Relaxed structures from a DFT study of interstitial H at the Ga core of the 30° Shockley partial in GaP (F-43m)

They can include metastable forms and reference structures, such as a clean host or a free molecule. Learned potentials proposed many of the starting structures, and made any amorphous part.

The defect in the perfect supercell (Ga288HP288, net moment 1 μB), relaxed in r2SCAN:
577
Lattice="20.0321 -18.8864 0 20.0321 18.8864 0 0 0 15.4207" pbc="T T T"
Ga 20.032 -18.882 -0.001
P 20.03 -16.522 -0.002
Ga 22.256 -15.735 -0.001
P 15.578 -13.376 -0.001
P 22.255 -13.375 -0.001
Ga 17.803 -12.589 -0.001
Ga 24.481 -12.588 -0.001
P 11.126 -10.228 -0.001
P 17.803 -10.228 -0.001
P 24.48 -10.228 -0.001
Ga 13.352 -9.441 -0.001
Ga 20.029 -9.441 -0.001
Ga 26.706 -9.441 -0.001
P 13.352 -7.08 -0.001
P 20.029 -7.08 -0.001
Ga 8.901 -6.293 -0.001
Ga 15.578 -6.293 -0.001
Ga 22.254 -6.293 -0.001
Ga 28.931 -6.295 0
P 8.901 -3.932 -0.001
P 15.578 -3.932 -0.001
P 22.254 -3.933 -0.001
Ga 4.45 -3.145 -0.001
Ga 11.127 -3.145 -0.001
Ga 17.803 -3.145 -0.001
Ga 24.479 -3.145 -0.001
P 4.45 -0.784 -0.001
P 11.127 -0.784 -0.001
P 17.803 -0.785 -0.001
P 24.48 -0.785 -0.001
Ga 6.675 0.003 -0.001
Ga 13.352 0.003 -0.001
Ga 20.029 0.002 -0.001
Ga 33.386 -0.002 0.003
P 6.675 2.363 -0.001
P 13.352 2.363 -0.001
P 20.029 2.363 -0.001
P 26.706 2.363 -0.001
P 33.385 2.36 0
Ga 35.609 3.149 -0.001
Ga 8.901 3.15 -0.001
Ga 15.578 3.15 -0.001
Ga 22.255 3.15 -0.001
Ga 28.932 3.151 -0.001
P 8.9 5.511 -0.001
P 15.578 5.511 -0.001
P 22.255 5.511 -0.001
P 28.932 5.511 -0.001
Ga 11.126 6.298 -0.001
Ga 24.481 6.298 -0.001
Ga 31.158 6.298 -0.001
P 11.125 8.658 -0.001
P 24.481 8.659 -0.001
Ga 20.03 9.446 -0.001
Ga 26.707 9.446 -0.001
P 26.707 11.807 -0.001
Ga 15.576 12.598 0.003
P 22.257 14.954 -0.002
Ga 18.915 -15.738 1.926
P 18.916 -13.377 1.926
P 25.593 -13.376 1.926
Ga 14.465 -12.589 1.926
Ga 21.142 -12.589 1.926
P 14.465 -10.228 1.926
P 21.142 -10.228 1.926
P 27.818 -10.229 1.926
Ga 10.013 -9.441 1.926
Ga 16.69 -9.441 1.926
Ga 23.367 -9.441 1.926
Ga 30.044 -9.441 1.926
P 10.014 -7.08 1.926
P 16.69 -7.08 1.926
P 23.367 -7.08 1.926
P 30.043 -7.082 1.926
Ga 12.239 -6.293 1.926
Ga 18.916 -6.293 1.926
Ga 25.593 -6.293 1.926
Ga 32.275 -6.289 1.926
P 5.563 -3.932 1.926
P 12.239 -3.932 1.926
P 18.916 -3.932 1.926
P 25.592 -3.933 1.926
P 32.241 -3.922 1.926
Ga 34.497 -3.189 1.926
Ga 7.788 -3.145 1.926
Ga 14.465 -3.145 1.926
Ga 21.141 -3.145 1.926
Ga 27.817 -3.145 1.926
P 1.111 -0.784 1.926
P 7.788 -0.784 1.926
P 14.465 -0.784 1.926
P 21.142 -0.785 1.926
P 27.818 -0.784 1.926
P 34.497 -0.802 1.926
Ga 3.337 0.003 1.926
Ga 10.014 0.003 1.926
Ga 16.691 0.002 1.926
Ga 23.367 0.002 1.926
Ga 30.044 0.003 1.926
Ga 36.718 -0.002 1.926
P 3.336 2.363 1.926
P 10.014 2.363 1.926
P 16.691 2.363 1.926
P 23.368 2.363 1.926
P 30.045 2.364 1.926
P 36.721 2.36 1.926
Ga 18.916 3.15 1.926
Ga 32.272 3.149 1.926
Ga 5.562 3.15 1.926
Ga 12.239 3.15 1.926
Ga 25.593 3.15 1.926
P 12.239 5.511 1.926
P 18.917 5.511 1.926
P 25.594 5.511 1.926
P 32.271 5.51 1.926
Ga 7.787 6.297 1.926
Ga 14.465 6.299 1.926
Ga 21.142 6.298 1.926
Ga 27.819 6.298 1.926
P 14.465 8.66 1.926
P 21.143 8.659 1.926
P 27.82 8.659 1.926
Ga 16.693 9.443 1.926
Ga 23.368 9.446 1.926
P 16.7 11.802 1.926
P 23.369 11.807 1.926
Ga 18.922 12.593 1.926
Ga 25.595 12.594 1.926
H 14.474 13.623 1.934
P 18.918 14.955 1.926
Ga 21.144 15.742 1.926
Ga 33.386 -0.002 3.85
Ga 15.576 12.597 3.85
Ga 20.032 -18.882 3.854
P 20.03 -16.522 3.854
Ga 22.256 -15.735 3.854
P 15.578 -13.376 3.854
P 22.255 -13.375 3.854
Ga 17.803 -12.589 3.854
Ga 24.481 -12.588 3.854
P 11.126 -10.228 3.854
P 17.803 -10.228 3.854
P 24.48 -10.228 3.854
Ga 13.352 -9.441 3.854
Ga 20.029 -9.441 3.854
Ga 26.706 -9.441 3.854
P 13.352 -7.08 3.854
P 20.029 -7.08 3.854
P 26.705 -7.08 3.854
Ga 8.901 -6.293 3.854
Ga 15.578 -6.293 3.854
Ga 22.254 -6.293 3.854
Ga 28.931 -6.295 3.853
P 8.901 -3.932 3.854
P 15.578 -3.932 3.854
P 22.254 -3.933 3.854
P 28.926 -3.933 3.856
P 35.625 -3.922 3.88
Ga 4.45 -3.145 3.854
Ga 11.127 -3.145 3.854
Ga 17.803 -3.145 3.854
Ga 24.479 -3.145 3.854
Ga 31.147 -3.138 3.863
P 4.45 -0.784 3.854
P 11.127 -0.784 3.854
P 17.803 -0.785 3.854
P 24.48 -0.785 3.854
P 31.156 -0.78 3.856
P 37.838 -0.78 3.854
Ga 6.675 0.003 3.854
Ga 13.352 0.003 3.854
Ga 20.029 0.002 3.854
Ga 26.706 0.003 3.854
P 6.675 2.363 3.854
P 13.352 2.363 3.854
P 20.029 2.363 3.854
P 26.706 2.363 3.854
P 33.385 2.36 3.853
Ga 35.609 3.149 3.853
Ga 8.901 3.15 3.854
Ga 15.578 3.15 3.854
Ga 22.255 3.15 3.854
Ga 28.932 3.151 3.854
P 8.9 5.511 3.854
P 15.578 5.511 3.854
P 22.255 5.511 3.854
P 28.932 5.511 3.854
Ga 11.126 6.297 3.854
Ga 17.804 6.297 3.854
Ga 24.481 6.298 3.854
Ga 31.158 6.298 3.854
P 11.125 8.658 3.854
P 17.805 8.658 3.855
P 24.481 8.659 3.854
Ga 13.351 9.443 3.856
Ga 20.03 9.446 3.854
Ga 26.707 9.446 3.854
P 13.348 11.803 3.861
P 20.032 11.807 3.855
P 26.707 11.807 3.854
Ga 22.257 12.594 3.854
P 22.257 14.954 3.854
Ga 17.818 15.748 3.859
Ga 18.916 -15.736 5.782
P 18.916 -13.375 5.782
P 25.594 -13.375 5.782
Ga 14.465 -12.589 5.781
Ga 21.142 -12.588 5.782
P 14.465 -10.228 5.781
P 21.142 -10.228 5.782
P 27.819 -10.228 5.782
Ga 10.014 -9.441 5.781
Ga 16.69 -9.441 5.781
Ga 23.367 -9.441 5.782
Ga 30.045 -9.441 5.782
P 10.014 -7.08 5.781
P 16.69 -7.08 5.781
P 23.367 -7.08 5.782
P 30.043 -7.08 5.782
Ga 12.239 -6.293 5.781
Ga 18.916 -6.293 5.781
Ga 25.592 -6.293 5.782
Ga 32.268 -6.293 5.785
P 5.563 -3.932 5.782
P 12.239 -3.932 5.781
P 18.916 -3.932 5.781
P 25.591 -3.932 5.782
P 32.27 -3.931 5.782
Ga 7.788 -3.145 5.782
Ga 14.465 -3.145 5.781
Ga 21.141 -3.145 5.781
Ga 27.815 -3.145 5.784
Ga 34.494 -3.138 5.795
P 1.111 -0.784 5.782
P 7.788 -0.784 5.782
P 14.465 -0.784 5.781
P 21.142 -0.785 5.781
P 27.819 -0.784 5.782
P 34.496 -0.78 5.783
Ga 3.337 0.003 5.782
Ga 10.014 0.003 5.782
Ga 16.691 0.002 5.781
Ga 23.367 0.002 5.782
Ga 30.044 0.005 5.783
Ga 36.723 0.003 5.782
P 3.336 2.364 5.782
P 10.014 2.363 5.782
P 16.691 2.363 5.781
P 23.368 2.363 5.781
P 30.045 2.365 5.782
P 36.723 2.364 5.782
Ga 18.917 3.15 5.782
Ga 32.271 3.149 5.78
Ga 5.562 3.15 5.782
Ga 12.239 3.15 5.782
Ga 25.593 3.15 5.781
P 12.239 5.511 5.782
P 18.917 5.51 5.782
P 25.594 5.511 5.781
P 32.271 5.51 5.781
Ga 7.788 6.298 5.782
Ga 14.465 6.297 5.782
Ga 21.142 6.298 5.782
Ga 27.819 6.298 5.781
P 14.466 8.658 5.782
P 21.143 8.659 5.782
P 27.82 8.659 5.781
Ga 16.692 9.445 5.783
Ga 23.369 9.446 5.782
P 16.692 11.804 5.782
P 23.37 11.806 5.782
Ga 18.917 12.592 5.783
Ga 25.595 12.594 5.782
P 18.922 14.953 5.785
Ga 21.147 15.741 5.783
Ga 20.03 -18.884 7.709
P 20.03 -16.523 7.709
Ga 22.255 -15.736 7.709
P 15.578 -13.375 7.709
P 22.255 -13.375 7.709
Ga 17.803 -12.588 7.709
Ga 24.481 -12.588 7.709
P 11.126 -10.228 7.709
P 17.803 -10.228 7.709
P 24.48 -10.228 7.709
Ga 13.352 -9.441 7.709
Ga 20.029 -9.441 7.709
Ga 26.706 -9.441 7.709
P 13.352 -7.08 7.709
P 20.029 -7.08 7.709
P 26.705 -7.08 7.709
Ga 8.901 -6.293 7.709
Ga 15.578 -6.293 7.709
Ga 22.254 -6.293 7.709
Ga 28.931 -6.293 7.71
P 8.901 -3.932 7.709
P 15.578 -3.932 7.709
P 22.253 -3.932 7.709
P 28.931 -3.932 7.709
P 35.612 -3.934 7.713
Ga 4.451 -3.145 7.71
Ga 11.127 -3.145 7.709
Ga 17.803 -3.145 7.709
Ga 24.479 -3.145 7.71
Ga 31.157 -3.144 7.71
P 4.45 -0.784 7.709
P 11.127 -0.784 7.709
P 17.803 -0.785 7.709
P 24.48 -0.784 7.709
P 31.157 -0.783 7.71
P 37.836 -0.784 7.709
Ga 6.676 0.003 7.709
Ga 13.352 0.002 7.709
Ga 20.029 0.002 7.709
Ga 26.706 0.003 7.709
Ga 33.383 0.005 7.71
P 6.675 2.364 7.709
P 13.352 2.363 7.709
P 20.029 2.363 7.709
P 26.706 2.364 7.709
P 33.383 2.365 7.71
Ga 15.578 3.15 7.709
Ga 8.901 3.15 7.709
Ga 22.255 3.15 7.709
Ga 28.932 3.152 7.709
Ga 35.61 3.151 7.709
P 8.901 5.511 7.709
P 15.578 5.51 7.709
P 22.255 5.511 7.709
P 28.932 5.512 7.709
Ga 11.126 6.298 7.709
Ga 17.804 6.297 7.71
Ga 24.481 6.298 7.709
Ga 31.158 6.298 7.708
P 11.126 8.659 7.709
P 17.805 8.657 7.71
P 24.482 8.659 7.709
Ga 13.352 9.446 7.709
Ga 20.03 9.445 7.709
Ga 26.707 9.446 7.709
P 13.352 11.807 7.71
P 20.031 11.806 7.71
P 26.708 11.807 7.709
Ga 15.579 12.591 7.709
Ga 22.257 12.593 7.709
P 22.258 14.954 7.71
Ga 17.805 15.742 7.71
Ga 18.916 -15.736 9.637
P 18.916 -13.376 9.637
P 25.594 -13.375 9.637
Ga 14.465 -12.588 9.637
Ga 21.142 -12.588 9.637
P 14.465 -10.227 9.637
P 21.142 -10.228 9.637
P 27.819 -10.227 9.637
Ga 10.014 -9.441 9.637
Ga 16.69 -9.441 9.637
Ga 23.367 -9.441 9.637
Ga 30.045 -9.44 9.637
P 10.014 -7.08 9.637
P 16.69 -7.08 9.637
P 23.367 -7.08 9.637
P 30.045 -7.08 9.637
Ga 12.239 -6.293 9.637
Ga 18.916 -6.293 9.637
Ga 25.592 -6.293 9.637
Ga 32.271 -6.293 9.637
P 5.564 -3.932 9.637
P 12.239 -3.932 9.637
P 18.915 -3.932 9.637
P 25.592 -3.932 9.637
P 32.27 -3.932 9.637
Ga 7.789 -3.145 9.637
Ga 14.465 -3.145 9.637
Ga 21.141 -3.145 9.637
Ga 27.818 -3.145 9.637
Ga 34.496 -3.145 9.637
P 1.111 -0.784 9.637
P 7.788 -0.784 9.637
P 14.465 -0.785 9.637
P 21.142 -0.785 9.637
P 27.819 -0.784 9.637
P 34.496 -0.784 9.637
Ga 3.337 0.003 9.637
Ga 10.014 0.003 9.637
Ga 16.691 0.002 9.637
Ga 23.367 0.003 9.637
Ga 30.044 0.004 9.637
Ga 36.722 0.003 9.637
P 3.336 2.363 9.637
P 10.014 2.363 9.637
P 16.691 2.363 9.637
P 23.368 2.363 9.637
P 30.045 2.364 9.637
P 36.723 2.363 9.637
Ga 18.917 3.149 9.637
Ga 5.562 3.15 9.637
Ga 12.239 3.15 9.637
Ga 25.593 3.151 9.637
Ga 32.27 3.152 9.637
P 12.239 5.511 9.637
P 18.917 5.51 9.637
P 25.594 5.511 9.637
P 32.271 5.512 9.637
Ga 7.788 6.298 9.637
Ga 14.465 6.298 9.637
Ga 21.143 6.298 9.637
Ga 27.819 6.299 9.637
P 14.465 8.659 9.637
P 21.143 8.658 9.637
P 27.82 8.659 9.637
Ga 16.691 9.445 9.637
Ga 23.369 9.445 9.637
P 16.692 11.806 9.637
P 23.37 11.806 9.637
Ga 18.917 12.593 9.637
Ga 25.595 12.593 9.637
P 18.918 14.954 9.637
Ga 21.144 15.741 9.637
Ga 20.03 -18.884 11.564
P 20.03 -16.523 11.564
Ga 22.255 -15.736 11.564
P 15.578 -13.375 11.564
P 22.255 -13.375 11.564
Ga 17.803 -12.588 11.564
Ga 24.481 -12.588 11.564
P 11.126 -10.228 11.565
P 17.803 -10.228 11.564
P 24.48 -10.228 11.564
Ga 13.352 -9.441 11.564
Ga 20.029 -9.441 11.564
Ga 26.706 -9.441 11.564
P 13.352 -7.08 11.564
P 20.029 -7.08 11.564
P 26.705 -7.08 11.564
Ga 8.901 -6.293 11.564
Ga 15.578 -6.293 11.564
Ga 22.254 -6.293 11.564
Ga 28.931 -6.293 11.564
P 8.901 -3.932 11.564
P 15.578 -3.932 11.564
P 22.253 -3.932 11.564
P 28.931 -3.932 11.564
P 35.611 -3.933 11.56
Ga 4.451 -3.145 11.564
Ga 11.127 -3.145 11.564
Ga 17.803 -3.145 11.564
Ga 24.479 -3.145 11.563
Ga 31.157 -3.144 11.563
P 4.45 -0.784 11.564
P 11.127 -0.784 11.564
P 17.803 -0.785 11.564
P 24.48 -0.784 11.564
P 31.157 -0.783 11.564
P 37.836 -0.784 11.564
Ga 6.676 0.003 11.564
Ga 13.352 0.002 11.564
Ga 20.029 0.002 11.564
Ga 26.706 0.003 11.564
Ga 33.383 0.005 11.563
P 6.675 2.364 11.564
P 13.352 2.363 11.564
P 20.029 2.363 11.564
P 26.706 2.364 11.564
P 33.383 2.365 11.563
Ga 15.578 3.15 11.564
Ga 8.901 3.15 11.564
Ga 22.255 3.15 11.564
Ga 28.932 3.152 11.564
Ga 35.61 3.151 11.564
P 8.901 5.511 11.564
P 15.578 5.51 11.564
P 22.255 5.511 11.564
P 28.932 5.512 11.564
Ga 11.126 6.298 11.564
Ga 17.804 6.297 11.564
Ga 24.481 6.298 11.564
Ga 31.158 6.298 11.565
P 11.126 8.659 11.564
P 17.805 8.657 11.564
P 24.482 8.659 11.564
Ga 13.352 9.446 11.564
Ga 20.03 9.445 11.564
Ga 26.707 9.446 11.564
P 13.352 11.807 11.563
P 20.031 11.806 11.564
P 26.708 11.807 11.564
Ga 15.579 12.591 11.565
Ga 22.257 12.593 11.564
P 22.258 14.954 11.563
Ga 17.805 15.742 11.563
Ga 18.916 -15.736 13.492
P 18.916 -13.375 13.492
P 25.594 -13.375 13.492
Ga 14.465 -12.589 13.492
Ga 21.142 -12.588 13.492
P 14.465 -10.228 13.492
P 21.142 -10.228 13.492
P 27.819 -10.228 13.492
Ga 10.014 -9.441 13.492
Ga 16.69 -9.441 13.492
Ga 23.367 -9.441 13.492
Ga 30.045 -9.441 13.492
P 10.014 -7.08 13.492
P 16.69 -7.08 13.492
P 23.367 -7.08 13.492
P 30.043 -7.08 13.491
Ga 12.239 -6.293 13.492
Ga 18.916 -6.293 13.492
Ga 25.592 -6.293 13.492
Ga 32.269 -6.293 13.488
P 5.563 -3.932 13.492
P 12.239 -3.932 13.492
P 18.916 -3.933 13.492
P 25.591 -3.932 13.491
P 32.27 -3.931 13.491
Ga 7.788 -3.145 13.492
Ga 14.465 -3.145 13.492
Ga 21.141 -3.145 13.492
Ga 27.815 -3.145 13.49
Ga 34.494 -3.138 13.479
P 1.111 -0.784 13.492
P 7.788 -0.784 13.492
P 14.465 -0.784 13.492
P 21.142 -0.785 13.492
P 27.819 -0.784 13.491
P 34.496 -0.78 13.49
Ga 3.337 0.003 13.492
Ga 10.014 0.003 13.492
Ga 16.691 0.002 13.492
Ga 23.367 0.002 13.492
Ga 30.044 0.005 13.49
Ga 36.723 0.003 13.491
P 3.336 2.364 13.492
P 10.014 2.363 13.492
P 16.691 2.363 13.492
P 23.368 2.363 13.492
P 30.044 2.365 13.491
P 36.723 2.364 13.492
Ga 18.917 3.15 13.492
Ga 32.271 3.149 13.493
Ga 5.562 3.15 13.492
Ga 12.239 3.15 13.492
Ga 25.593 3.15 13.492
P 12.239 5.511 13.492
P 18.917 5.51 13.492
P 25.594 5.511 13.492
P 32.271 5.51 13.492
Ga 7.788 6.298 13.492
Ga 14.465 6.297 13.491
Ga 21.142 6.298 13.492
Ga 27.819 6.298 13.492
P 14.466 8.658 13.491
P 21.143 8.659 13.492
P 27.82 8.659 13.492
Ga 16.692 9.445 13.491
Ga 23.369 9.446 13.492
P 16.692 11.804 13.491
P 23.37 11.806 13.491
Ga 18.917 12.592 13.491
Ga 25.595 12.594 13.492
P 18.922 14.953 13.488
Ga 21.147 15.741 13.49
P 26.705 -7.08 15.419
P 28.926 -3.933 15.417
P 35.625 -3.922 15.393
Ga 31.146 -3.138 15.41
P 31.156 -0.78 15.418
P 37.838 -0.78 15.419
Ga 26.706 0.003 15.419
Ga 17.804 6.297 15.419
P 17.805 8.658 15.418
Ga 13.351 9.443 15.417
P 13.348 11.803 15.412
P 20.032 11.807 15.418
Ga 22.257 12.594 15.419
Ga 17.817 15.748 15.414
